{"compound": "NbRh", "space_group": "P4/mmm", "method": "PBEsol", "density of states within about 0.2 eV of the Fermi energy [states/eV per atom]": 0.808, "mean Fermi speed [10⁵ m/s]": 6.171, "Voigt–Reuss–Hill shear modulus [GPa]": 88.69, "E_Hill [GPa]": 237.5, "elastic constant C11 [GPa]": 402.1, "elastic constant C12 [GPa]": 134.3}
{"compound": "CdAl", "space_group": "Pm-3m", "method": "PBE", "density of states within about 0.2 eV of the Fermi energy [states/eV per atom]": 0.422}
{"compound": "Ru2FeV", "space_group": "Fm-3m", "system": "in the unit cell of Ru2FeSn", "method": "revPBE", "density of states within about 0.2 eV of the Fermi energy [states/eV per atom]": 0.607, "mean Fermi speed [10⁵ m/s]": 3.104, "electron spin polarization in an energy window around EF [%]": -19.04, "largest atomic spin magnetic moment [μB]": 3.253}
{"compound": "TaNbS2Se2", "system": "sheet, -0.8% biaxial strain in its plane", "method": "PBE", "density of states within about 0.2 eV of the Fermi energy [states/eV per atom]": 0.520}